Computed values

According to HISS, a neutral V_O center (site 3 of 4) in SiP2O7 (No. 14) (40-atom host supercell) has a calculated width of the largest electronic gap close to E_F of 6.731 eV and a calculated HOMO-LUMO gap of 6.731 eV.

At the DD-r2SCANH level, a neutral V_Se center (site 2 of 3) in Mg2Cd4Se3Te3 (No. 8) (36-atom host supercell) shows a calculated width of the largest electronic gap close to E_F of 2.215 eV and a calculated HOMO-LUMO gap of 2.215 eV.

According to B1WC, Mg2ZnWO6 (No. 146) has a calculated width of the largest electronic gap close to E_F of 4.416 eV and a calculated HOMO-LUMO gap of 4.416 eV.

According to HSE06@PBE, a neutral Zr_Sn center (site 1 of 2) in HfZrSn2O8 (No. 6) (24-atom host supercell) has a calculated width of the largest electronic gap close to E_F of 4.914 eV and a calculated HOMO-LUMO gap of 4.914 eV.

At the r2SCAN+D3(BJ) level, Sb substituting for Te (site 4 of 4) in WMo3S4Te4 (Cm) (1 in 16) shows a calculated width of the largest electronic gap close to E_F of 0.340 eV and a calculated HOMO-LUMO gap of 0.000 eV.

According to r2SCAN+D3(BJ), a Sn_In center (next to 2 As and 2 Sb) in In3Al3As4Sb2 (No. 8) (1 of 9 replaced) has a calculated width of the largest electronic gap close to E_F of 0.440 eV and a calculated HOMO-LUMO gap of 0.000 eV.

At the HSE06 level, an I_Se center in Cd2Hg2S3Se (No. 6) (1 of 4 replaced) shows a calculated width of the largest electronic gap close to E_F of 0.898 eV and a calculated HOMO-LUMO gap of 0.000 eV.

According to HSE06, an As_S center (next to 2 Mo and 1 W) in WMo3S4Se4 (No. 44) (As doping level: 25%) has a calculated width of the largest electronic gap close to E_F of 0.701 eV and a calculated HOMO-LUMO gap of 0.000 eV.

According to r2SCAN+rVV10, a Hg_Tl center in Tl2AlF5 (No. 63) (1 of 8 replaced) has a calculated width of the largest electronic gap close to E_F of 2.352 eV and a calculated HOMO-LUMO gap of 0.812 eV.

According to HSE06, Mn substituting for Ag in BaAgTeF (P4/nmm) (1 in 8) has a calculated width of the largest electronic gap close to E_F of 2.172 eV, a calculated HOMO-LUMO gap of 0.000 eV, a cell spin magnetic moment of 4 μB and a maximum atom-resolved spin moment of 4.192 μB.

At the HSE06 level, N substituting for P in Na2PSe3 (Cmce) (1 in 4) shows a calculated width of the largest electronic gap close to E_F of 1.982 eV and a calculated HOMO-LUMO gap of 1.982 eV.

At the rSCAN level, Ga2AlP2As (P3m1) shows a calculated width of the largest electronic gap close to E_F of 1.657 eV and a calculated HOMO-LUMO gap of 1.657 eV.